Computed values

| compound | case | method | remark | result |
|---|---|---|---|---|
| amorphous In-Ga-Zn oxide (In:Ga:Zn = 4:1:1) | O atom (bonded to 4 In; 2.58 Å from the defect) at an O vacancy holding one H (charge +1; as H on metal; the missing O was bonded to 4 In; nearest metals In at 2.1 Å, In at 2.2 Å, In at 2.3 Å, In at 2.8 Å and In at 3.8 Å) | r2SCAN meta-GGA | such values missed their lab check; a learned potential made the glass | C_Q(¹⁷O) 0.96 MHz; ηQ 0.55 |
| a-InGaZnO (In:Ga:Zn = 1:1:4) | O atom (bonded to 4 Zn; 3.85 Å from the defect) at interstitial H (charge -1; as a hydroxyl; nearest metals Zn at 2.3 Å, Zn at 2.5 Å, Zn at 2.5 Å, Zn at 2.6 Å and Zn at 2.9 Å) | LAK on r2SCAN geometries | such values missed their lab check; a learned potential made the glass; metals trap two of the electrons, and in HSE06 such forms are almost never as stable as charge +1; includes a lasting rearrangement of the glass | C_Q(¹⁷O) 2.72 MHz |
| amorphous oxide of Ga and Zn in the atomic ratio 1:2 | O atom (bonded to 1 Ga and 2 Zn at 1.83 to 1.95 Å), defect-free, quenched sample 3 | LAK on r2SCAN geometries | such values missed their lab check; a learned potential made the glass; the sign means little, as η is near 1 | C_Q(¹⁷O) -4.08 MHz |
| a-InGaZnO (In:Ga:Zn = 2:1:3) | O atom (bonded to 2 In and 1 Zn; 3.36 Å from the defect) at an O vacancy (charge 0; the missing O was bonded to 2 In and 2 Zn; nearest metals In at 1.6 Å, Zn at 1.8 Å, In at 2.3 Å, Zn at 2.5 Å and Zn at 3.4 Å) | r2SCAN meta-GGA | such values missed their lab check; a learned potential made the glass | C_Q(¹⁷O) 4.97 MHz; ηQ 0.56 |
| amorphous oxide of Ga and Zn in the atomic ratio 2:1 | O atom (bonded to 2 Ga and 1 Zn at 1.84 to 1.98 Å), defect-free, quenched sample 7 | r2SCAN with semicore states | such values missed their lab check; a learned potential made the glass | C_Q(¹⁷O) 4.25 MHz |
| a-InGaZnO4 (cooling rate 270 K/ps) | O atom (bonded to 1 In and 2 Ga; 3.37 Å from the defect) at interstitial H (charge +1; as a hydroxyl; nearest metals Zn at 2.3 Å, Zn at 2.6 Å, In at 2.7 Å, Ga at 2.7 Å and Zn at 2.7 Å) | LAK on r2SCAN geometries | such values missed their lab check; a learned potential made the glass | C_Q(¹⁷O) 3.72 MHz |
| amorphous oxide of In and Zn in the atomic ratio 5:1 | O atom (bonded to 3 In; 3.16 Å from the defect) at an O vacancy holding one H (charge +1; as H on metal; the missing O was bonded to 3 In; nearest metals In at 1.9 Å, In at 2.0 Å, In at 2.1 Å, Zn at 3.5 Å and In at 3.5 Å) | r2SCAN meta-GGA | such values missed their lab check; a learned potential made the glass | C_Q(¹⁷O) 5.72 MHz; ηQ 0.31 |
| amorphous Ga-Zn oxide (Ga:Zn = 1:1) | O atom (bonded to 1 Ga and 2 Zn; 3.86 Å from the defect) at interstitial H (charge +1; as a hydroxyl; nearest metals Zn at 2.4 Å, Zn at 2.5 Å, Zn at 2.5 Å, Ga at 3.0 Å and Zn at 3.0 Å) | HSE06 on r2SCAN geometries | such values missed their lab check; a learned potential made the glass | C_Q(¹⁷O) 5.31 MHz |
| a-InGaZnO (In:Ga:Zn = 3:1:1) | O atom (bonded to 2 In and 1 Ga; 3.18 Å from the defect) at an O vacancy (charge +2; the missing O was bonded to 4 In; nearest metals In at 2.2 Å, In at 2.6 Å, In at 2.7 Å, In at 3.1 Å and In at 3.6 Å) | r2SCAN meta-GGA | such values missed their lab check; a learned potential made the glass | C_Q(¹⁷O) 5.16 MHz; ηQ 0.51 |
| a-InGaZnO (In:Ga:Zn = 1:4:1) | O atom (bonded to 1 In and 2 Ga; 2.89 Å from the defect) at interstitial H (charge -1; as H on metal; nearest metals In at 1.9 Å, In at 2.1 Å, Ga at 2.8 Å, In at 3.0 Å and Ga at 3.0 Å) | r2SCAN meta-GGA | such values missed their lab check; a learned potential made the glass; usually not the lowest form at this charge | C_Q(¹⁷O) 5.08 MHz; ηQ 0.43 |
| a-InGaZnO (In:Ga:Zn = 1:2:1) | O atom (bonded to 2 Ga and 2 Zn; 2.50 Å from the defect) at an O vacancy (charge 0; the missing O was bonded to 2 Ga and 1 Zn; nearest metals Zn at 1.6 Å, Ga at 1.7 Å, Ga at 2.3 Å, Ga at 2.8 Å and Zn at 3.7 Å) | LAK on r2SCAN geometries | such values missed their lab check; a learned potential made the glass | C_Q(¹⁷O) -4.22 MHz |
| amorphous oxide of In and Zn in the atomic ratio 1:5 | O atom (bonded to 1 In and 3 Zn; 3.15 Å from the defect) at an O vacancy with one H 2.7 Å away (charge -1; as H on metal; the missing O was bonded to 4 Zn; the metals nearest to the vacant site are Zn at 1.6 Å, Zn at 1.7 Å, Zn at 1.7 Å, Zn at 2.8 Å and Zn at 3.1 Å) | LAK on r2SCAN geometries | such values missed their lab check; a learned potential made the glass; metals trap two of the electrons, and in HSE06 such forms are almost never as stable as charge +1 | C_Q(¹⁷O) 1.18 MHz |
| amorphous oxide of In and Ga in the atomic ratio 1:2 | O atom (bonded to 1 In and 2 Ga; 2.52 Å from the defect) at an O vacancy holding one H (charge -1; as H on metal; the missing O was bonded to 2 In and 1 Ga; nearest metals In at 1.9 Å, In at 1.9 Å, Ga at 1.9 Å, In at 3.3 Å and Ga at 3.5 Å) | LAK on r2SCAN geometries | such values missed their lab check; a learned potential made the glass; metals trap two of the electrons, and in HSE06 such forms are almost never as stable as charge +1 | C_Q(¹⁷O) 5.81 MHz |
| amorphous-phase In2O3 | O atom (bonded to 3 In; 3.41 Å from the defect) at interstitial H (charge -1; as H on metal; nearest metals In at 1.7 Å, In at 3.1 Å, In at 3.1 Å, In at 3.2 Å and In at 3.5 Å) | r2SCAN meta-GGA | such values missed their lab check; a learned potential made the glass; usually not the lowest form at this charge; includes a lasting rearrangement of the glass | C_Q(¹⁷O) 4.67 MHz; ηQ 0.18 |
| amorphous In-Ga oxide (In:Ga = 2:1) | O atom (bonded to 2 In and 2 Ga; 3.75 Å from the defect) at interstitial H (charge +1; as a hydroxyl; nearest metals In at 2.5 Å, In at 2.7 Å, Ga at 2.7 Å, In at 2.7 Å and In at 2.9 Å) | r2SCAN meta-GGA | such values missed their lab check; a learned potential made the glass | C_Q(¹⁷O) 1.48 MHz; ηQ 0.33 |
| amorphous oxide of In and Zn in the atomic ratio 2:1 | O atom (bonded to 1 In and 3 Zn; 3.88 Å from the defect) at interstitial H (charge -1; as a hydroxyl; nearest metals Zn at 2.4 Å, Zn at 2.6 Å, In at 2.7 Å, In at 2.8 Å and In at 2.8 Å) | HSE06 on r2SCAN geometries | such values missed their lab check; a learned potential made the glass; it may ionize in a larger cell; metals trap two of the electrons, and in HSE06 such forms are almost never as stable as charge +1 | C_Q(¹⁷O) 1.27 MHz |
| amorphous In-Zn oxide (In:Zn = 1:2) | O atom (bonded to 2 In and 2 Zn; 2.67 Å from the defect) at interstitial H (charge -1; as H on metal; nearest metals Zn at 1.7 Å, In at 2.0 Å, Zn at 2.7 Å, In at 2.8 Å and Zn at 2.9 Å) | HSE06 on r2SCAN geometries | such values missed their lab check; a learned potential made the glass; usually not the lowest form at this charge; includes a lasting rearrangement of the glass | C_Q(¹⁷O) -4.21 MHz |
| amorphous oxide of In and Ga in the atomic ratio 3:1 | O atom (bonded to 3 In and 1 Ga; 2.46 Å from the defect) at an O vacancy (charge 0; the missing O was bonded to 2 In and 2 Ga; nearest metals Ga at 1.5 Å, Ga at 1.7 Å, In at 2.5 Å, In at 2.7 Å and In at 3.6 Å) | HSE06 on r2SCAN geometries | such values missed their lab check; a learned potential made the glass | C_Q(¹⁷O) -2.14 MHz |
| amorphous-phase Ga2O3 | O atom (bonded to 3 Ga at 1.84 to 1.94 Å), defect-free, quenched sample 6 | r2SCAN with semicore states | such values missed their lab check; a learned potential made the glass | C_Q(¹⁷O) 3.66 MHz |
| a-InGaZnO (In:Ga:Zn = 3:2:1) | O atom (bonded to 2 In and 1 Ga; to 3 In and 1 Ga without the defect; 3.02 Å from the defect) at an O vacancy holding one H (charge -1; as H on metal; the missing O was bonded to 4 In; nearest metals In at 1.9 Å, In at 2.1 Å, In at 2.4 Å, In at 2.9 Å and Ga at 3.5 Å) | LAK on r2SCAN geometries | such values missed their lab check; a learned potential made the glass; it may ionize in a larger cell; metals trap two of the electrons, and in HSE06 such forms are almost never as stable as charge +1 | C_Q(¹⁷O) 2.43 MHz |
| a-InGaZnO (In:Ga:Zn = 2:3:1) | O atom (bonded to 2 In and 1 Zn at 1.95 to 2.08 Å), defect-free, quenched sample 4 | r2SCAN with semicore states | such values missed their lab check; a learned potential made the glass | C_Q(¹⁷O) 3.46 MHz |
| amorphous In-Ga oxide (In:Ga = 1:5) | O atom (bonded to 3 Ga; 3.07 Å from the defect) at interstitial H (charge +1; as a hydroxyl; nearest metals Ga at 2.3 Å, In at 2.4 Å, Ga at 2.5 Å, In at 2.7 Å and Ga at 2.8 Å) | LAK on r2SCAN geometries | such values missed their lab check; a learned potential made the glass | C_Q(¹⁷O) 5.40 MHz |
| amorphous oxide of In and Zn in the atomic ratio 1:1 | O atom (bonded to 3 In; 3.25 Å from the defect) at interstitial H (charge -1; as H on metal; nearest metals Zn at 1.6 Å, Zn at 1.6 Å, In at 2.9 Å, In at 2.9 Å and In at 3.2 Å) | LAK on r2SCAN geometries | such values missed their lab check; a learned potential made the glass; usually not the lowest form at this charge; includes a lasting rearrangement of the glass | C_Q(¹⁷O) 5.06 MHz |
| a-InGaZnO (In:Ga:Zn = 3:1:2) | O atom (bonded to 3 In and 1 Ga; 3.96 Å from the defect) at an O vacancy with one H 2.1 Å away (charge -1; as H on metal; the missing O was bonded to 3 In; the metals nearest to the vacant site are In at 1.8 Å, In at 2.1 Å, In at 2.5 Å, In at 3.7 Å and In at 3.7 Å) | LAK on r2SCAN geometries | such values missed their lab check; a learned potential made the glass; the structure isn't a minimum in HSE06; it may ionize in a larger cell; metals trap two of the electrons, and in HSE06 such forms are almost never as stable as charge +1 | C_Q(¹⁷O) -2.04 MHz |